Calculated properties

PBE+D3(BJ) predicts that AlAuSeTe in Pmm2, no. 25 (at 6 GPa) has a volume of 21.1 Å³/atom.
PBEsol predicts that a freestanding sheet of ordered W0.5Mo0.5S2 (+0.75% biaxial strain in its plane) (remark: doubtful) has a hole mass (harmonic mean over directions) of 0.476 m_e.
LDA gives MoPtSi in F-43m, no. 216 an elastic constant C44 of 11.99 GPa, a Poisson's ratio (Hill average) of 0.482, a longitudinal speed of sound in a polycrystal of 4.607 km/s, a transverse speed of sound in a polycrystal of 0.855 km/s and an elastic Debye temperature of 114.0 K.
PBEsol gives AlMg4Sb in R-3m, no. 166 (on the lattice of Mg4InSb) a mean distance to the nearest neighbour of 2.830 Å and a mean distance from the Al site to its 8 nearest neighbours of 2.838 Å.